| crystal | symmetry | system | theory | remark | result |
|---|---|---|---|---|---|
| dissociation of adsorbed SiH(CH₃)₃ into adsorbed Si(CH₃)₃ and H on Mo(110) with 2.3 preadsorbed Cp ligands per nm² | - | surface cell area 1.75 nm² | optB88-vdW//rev-vdW-DF2 | the same calculation in rev-vdW-DF2 missed its lab check on clean surfaces' barriers; the clean surface's value is doubtful; the clean surface's cell may differ in width | energy of the transition state less that on the clean surface, both relative to the gas -0.43 eV |
| an O vacancy near the interface of SiO2 on the polar faces of Al0.25Ga0.75N | - | 4.1 Å into the amorphous SiO2 from interface 2, the N face, (000-1), of Al0.25Ga0.75N against SiO2, at a site bonded to 2 Si | DFT-HSE06 | one site in one model; a metastable level; this method missed its lab check | vertical level above valence band of Al0.25Ga0.75N (charge +2 to +1) 3.89 eV; relaxation energy after the vertical transition (charge +2 to +1) 2.66 eV; mass-weighted displacement ΔQ between the charge states (+2/+1) 6.7 amu^½ Å |
| an extra Zr atom in amorphous Ru72B28 | - | relaxed from the largest voids, mean over sites | DFT-r2SCAN | a learned potential made the glass | Bader charge of Zr (at the easiest hop's saddle) 1.69 e; Bader volume of Zr (at the easiest hop's saddle) 12.0 Å³; magnetic moment of Zr (at the easiest hop's saddle) 0 μB; distance from Zr to its nearest atom (at the easiest hop's saddle) 2.45 Å |
| amorphous SiO₂ surface model (OH coverage = 4.1 nm⁻²) | - | band of the antisymmetric Si-O stretch of O bonded to C and Si (mixed with the O-C stretch of CH3 bonded to O; one mode per cell) at the reacting site after the step O-H* + Si(nPr)(OMe)3 → O-Si(OMe)3* + C3H8, cell area 1.5 nm² | rev-vdW-DF2 | such values missed their lab check in r2SCAN+rVV10; one small patch, and a learned potential made the glass; the product may have lower forms | harmonic wavenumber 840 cm-1 |
| gold dialuminide (AuAl₂) | Fm3̄m | free-standing 0.35 nm thick (111) film, 3 atomic planes, Al termination top and bottom, bulk-truncated d12(Al–Au) = 0.87 Å, 300 K, I ∥ [12̄1] | RPBE on rescaled r²SCAN geometries | not checked against measurements | ballistic conductance per width (Fermi level shifted by -0.2 eV) 4.44 G₀/nm; ballistic conductance per width (Fermi level shifted by -0.1 eV) 4.44 G₀/nm; ballistic conductance per width (Fermi level shifted by +0.1 eV) 4.20 G₀/nm; ballistic conductance per width (Fermi level shifted by +0.2 eV) 3.72 G₀/nm |
| Sn(SO₄)(OH)₂(H₂O)₃(aq) + H⁺ + HSO₄⁻ = Sn(HSO₄)(SO₄)(OH)(H₂O)₃(aq) + H₂O | - | ligand, in any protonation state: sulfate | ωB97M-V/SMD//B3LYP-D4 with no outer waters and a literature proton hydration energy | not checked against measurements, and ωB97M-V/SMD's mean absolute error on binding constants is 9.3 log units | log10 of the equilibrium constant at 25 °C -4.8; standard Gibbs energy of reaction at 25 °C 27.5 kJ/mol |
| atomic I adsorbed on Ni-terminated δ-Ni2Si(100) (axes b < a < c) precovered with 5.7 Cl per nm² | - | 1.05 nm² cell | r²SCAN+rVV10//rev-vdW-DF2 | the same calculation in rev-vdW-DF2 missed its lab check on clean surfaces | adsorption energy (negative if bound) -2.86 eV; change in adsorption energy from the clean surface (positive if weaker) 0.37 eV |
| antiferrodistortive strontium titanium trioxide | - | Tc substitutional on Ti, charge -1, spin 1, about C2h symmetry, nucleus: O with 1 Ti at 1.93 Å, 1 Tc at 1.98 Å and 2 Sr at 2.68 to 2.69 Å, 1.98 Å from the atom with the most spin, mean of 2 alike | r²SCAN on HSE06 geometries | some of the distortion may be the host's own | quadrupole coupling eQVzz/h of ¹⁷O -2.27 MHz; net spin on the atom (in its Voronoi cell) 0.102 electrons |
| bare monoclinic HfO2(001) | - | C atom (bonded to 3 H and Si; one of 2 alike) of intact adsorbed SiMe2(NMe2)2, coverage 0.95 per nm² | PBEsol ΔSCF on r²SCAN+rVV10 geometries | its lab check passed, but had no case like this; the surface is metastable, as it has a lower form; a bond of the surface opens | core-level C 1s binding energy (from the vacuum level of the adsorbate-free surface, calibrated to one measured line) 290.03 eV |
| a free-standing (011) film of 8 cation layers cut from polar orthorhombic (Pca21) Hf0.5Zr0.5O2 | - | polar axis c, Hf and Zr in alternate planes, with 1 × (O replaced by NH) on each face per 37 Å² cell | r²SCAN+rVV10 | not checked against measurements; includes the effect of the field from its faces' net charge; it may have no barrier to the lower form; only metastable | excess energy per surface area (mean of both faces, relative to the crystal and free NH3 and H2O at 0 K) 2.496 J/m²; energy relative to the bulk monoclinic (P21/c) phase and free NH3 and H2O at 0 K 768.7 meV per cation; energy above the lowest structure found for this film 89 meV per cation |
| gallium mononitride (GaN) | - | complex of an As substitutional on N and a Mn substitutional on Ga, charge -1, spin 5/2, about C3v symmetry, nucleus: Ga with 4 N at 1.90 to 1.96 Å, 3.23 Å from the atom with the most spin, mean of 6 alike | DFT-HSE06 | the isotropic part lacks core polarization | isotropic ⁶⁹Ga hyperfine coupling a 12.2 MHz; axial ⁶⁹Ga hyperfine coupling b (A∥ = a + 2b) 0.66 MHz |
| aluminium nitride (AlN) | - | Fe substitutional on Al, spin magnetic moments of 4 and 5 μB in charge states +1 and 0, respectively | r²SCAN + one-dimensional multiphonon theory with HSE06 coupling | near or past the s-wave limit, so it only shows fast capture; such values missed their lab check badly, and real capture can be far faster | direct multiphonon capture cross-section at 300 K (hole capture at charge 0) 2.8e-14 cm² |
| elementary step SiBr₂* → SiBr* + Br* on the Si-terminated (101̄2) surface of NbSi₂ at a preadsorbed Si coverage of 15.6 nm⁻² | - | surface cell area 1.53 nm² | optB88-vdW//rev-vdW-DF2 | the same calculation in rev-vdW-DF2 missed its lab check on clean surfaces' barriers; the surface itself rearranges; an adsorbed state may be short-lived; the layer has a lower arrangement that the search missed; the layer is metastable | activation barrier from the adsorbed reactant 0.06 eV |
| substitutional Mn (for Al) at the NiAl/wurtzite-AlN (110)/(0001̄) coincidence interface, AlN N-terminated | - | one solute per 0.93 nm² of interface, lattice-matched at 8:11 surface cells with a 12.4° twist, mismatch strain of 3.7% and -2.7% taken up by AlN | DFT-r2SCAN | this method missed its lab check; an idealized interface, with no sites tried inside the AlN; the conductor would break within itself first | Rice-Wang change in the work of separation per solute atom (negative if embrittling) (solute on the NiAl fracture surface) -0.06 eV; change in the work of separation per area (solute on the NiAl fracture surface) -0.01 J/m² |
| 4H-carborundum | - | Mo substitutional on Si, 4H polytype, charge +1, spin 1/2, on the quasi-cubic site of Si, about Cs symmetry, nucleus: Mo with 4 C at 1.97 to 2.01 Å, part of the defect and with the most spin | PBEsol on HSE06 geometries | transition-metal guests' couplings missed their lab check; a mean over unlike nuclei or directions; the orbital term is left out, and may be large | isotropic ⁹⁵Mo hyperfine coupling a 37.7 MHz; axial ⁹⁵Mo hyperfine coupling b (A∥ = a + 2b) 23.7 MHz |
| gas-phase dissociation GaMe2(hmds)⁻ → GaMe2 + hmds⁻ | - | hmds: bis(trimethylsilyl)amido | ωB97M-V//ωB97X-D3(BJ) | not checked against measurements | dissociation energy at 0 K 1.68 eV |